Calculated properties

| crystal | system | functional | remark | surface excess stress parallel to the cell edge of length 5.12 Å (positive values indicate tension) [N/m] | in-plane surface stress normal to the 5.12 Å lattice vector (positive = tensile) [N/m] | surface shear stress magnitude along the 5.12 Å cell vector [N/m] |
|---|---|---|---|---|---|---|
| substrate-free brookite-type TiO2 film ((210) orientation, 6 cation layers) | indexed on a 9.2 × 5.4 × 5.1 Å cell, bare | r2SCAN+rVV10 | not checked against measurements | -2.84 | 0.13 | 0.00 |